Formula; Case; Theory; Remark; Result
amorphous In-Ga oxide (In:Ga = 1:1); "Ga atom (neighbours O at 1.83, 1.86 and 1.89 Å; H at 1.58 Å; nearest metal Ga at 2.90 Å; 1.58 Å from the defect) at an O vacancy holding two H (charge +2; as one H on metal and a hydroxyl; the missing O was bonded to 1 In and 2 Ga; nearest metals Ga at 1.6 Å, In at 2.1 Å, Ga at 2.7 Å, Ga at 3.0 Å and In at 3.2 Å)"; LAK ΔSCF on r2SCAN geometries; "not checked against measurements; a learned potential made the glass; without the cell's charged background, about 0.2 eV higher per unit of positive charge"; ΔBE(Ga 2p) relative to the Ga mean in the defect-free film 0.19 eV
bare W(110); "reaction Hf(NMe2)4 → Hf(NMe2)3* + NMe2* (Hf(NMe2)4 = tetrakis(dimethylamido)hafnium) at a full inhibitor layer of methoxytrimethylsilane (bound by SiMe3(OMe) → SiC4H11O* + ½ H2; 2.7 per nm²), 1.48 nm² cell, gas at 10 Pa"; transition-state theory on r2SCAN+rVV10; "not checked against measurements; the inhibitors move aside, over an unknown barrier; the product can fall back, so it assumes a further step that takes 1 s; with estimated vibrations"; "log10 of the site-normalised net rate (s⁻¹) at 150 °C, parallel reactions not considered -24.0; log10 of the site-normalised net rate (s⁻¹) at 250 °C, parallel reactions not considered -21.0; log10 of the site-normalised net rate (s⁻¹) at 350 °C, parallel reactions not considered -20.4"
initially bare NiSi(010) surface (Pnma, shortest axis b) at an adsorbed H coverage of 28.3 nm⁻²; surface area of 1.13 nm² per cell; r2SCAN+rVV10; "a rebuilt layer, which a real surface needn't reach; the starting surface has a lower form"; "WF 4.57 eV; modification-induced work function change, ΔΦ -0.22 eV"
Ru(0001), with a full layer of H in fcc hollows; "surface Ru atom (bonded to 2 H and 9 Ru; level with the adsorbate-free surface's top heavy atom) beside reacted ClF3 (split into ClF2 (on Ru) and F (on Ru)), coverage 0.99 per nm²"; r2SCAN+rVV10; other products may be lower; "Ru-H bond distance 1.88 angstrom; shortest Ru–Ru bond length 2.55 angstrom; Ru-Ru bond length (max) 2.72 angstrom"
amorphous InGaZnO4; "In atom (bonded to 6 O; 3.94 Å from the defect) at interstitial H (charge -1; as H on metal; nearest metals Ga at 1.6 Å, Zn at 1.8 Å, Zn at 2.9 Å, Ga at 3.1 Å and Zn at 3.5 Å)"; HSE06 on r2SCAN geometries; "such values missed their lab check, which had only other elements; a learned potential made the glass; usually not the lowest form at this charge; includes a lasting rearrangement of the glass"; ¹¹⁵In NMR quadrupolar coupling parameter C_Q -220 MHz
gaseous Ru(C5H4Me)(CO)2I; from the crystal with space group P-1, 2 formula units per primitive cell; rev-vdW-DF2; -; "dipole moment magnitude 6.27 D; lowest harmonic vibrational wavenumber 23 cm-1; average ruthenium–iodine bond length 2.714 angstrom; average ruthenium–carbon bond length 2.153 angstrom"
interstitial O at the (101)[010] symmetric tilt grain boundary in θ-CuAl2; one solute atom per 0.92 nm²; RPBE; "not checked against measurements; a lower structure of the clean boundary exists"; change in ideal work of separation per segregant atom, Rice-Wang thermodynamic model, segregant remaining at its as-fractured site (negative if embrittling) 0.27 eV
surface reaction CHCHCHCHCHO(ads) + O(ads) → CHCHCHCHCO(ads) + OH(ads) on Co(0001); -; harmonic transition-state theory on optB88-vdW//rev-vdW-DF2; the same calculation in rev-vdW-DF2 missed its lab check on barriers; "log10 of the site-normalized forward rate constant in s⁻¹ at unit coverages, 200 °C 1.8; log10 of the site-normalized forward rate constant in s⁻¹ at unit coverages, 300 °C 3.8; log10 of the site-normalized forward rate constant in s⁻¹ at unit coverages, 400 °C 5.2; log₁₀(k_−1/s⁻¹), reverse step, per site with θ = 1 for each reacting adsorbate, T = 300 °C 4.7"